r2SCAN-D4/SMD//B3LYP-D4 gives the aqueous cleavage of the Al-N bond of Al(OH)2(H2O)-NHAl(OH)2(H2O) (a cluster model of AlN) by NH2OH (by its O) (3 extra explicit H2O, [etchant] = 1 M, incoming ligand coordinates to the metal first) (remark: this method missed its lab check; includes the metal's uptake of water; the metal may hold too few waters; forms with a further bridge, which can be much lower, were left out) a Gibbs energy of the reactant complex relative to the separated reactants (25 °C) of -26.7 kJ/mol, a Gibbs energy of the first transition state relative to the separated reactants (Al-O forms and H transfer, 25 °C) of 10.3 kJ/mol, a Gibbs energy of the intermediate relative to the separated reactants (with the bond whole and a new group other than water on the metal, 25 °C) of -18.7 kJ/mol, a Gibbs energy of the second transition state relative to the separated reactants (Al-N breaks, 25 °C) of 30.0 kJ/mol and a Gibbs energy of the product complex relative to the separated reactants (25 °C) of -61.1 kJ/mol.